Q: What does RPBE//rev-vdW-DF2 give for the reaction Ru(tmm)(CO)3* → Ru(CH2C(CH)CH2)(CO)3* + H* on Ru(0001) precovered with 3.1 tmm per nm² (1.59 nm² cell, tmm: trimethylenemethane)?
A: The apparent activation energy relative to the gas-phase reactant is 3.89 eV.

Q: What does r²SCAN+rVV10//rev-vdW-DF2 give for the loss of one H atom from adsorbed NH3 to the Mo(110) surface, leaving NH2* and H*, at a fluorine precoverage of 10.7 atoms per nm² (slab area 1.12 × 10⁻¹⁴ cm² per cell) (remark: the same calculation in rev-vdW-DF2 missed its lab check on clean surfaces' barriers; the layer has a lower arrangement that the search missed; the barrier may be too high, as the path starts above the reactants' lowest state; any barrier to entering the layer is left out)?
A: The apparent activation energy relative to the gas-phase reactant is -0.32 eV.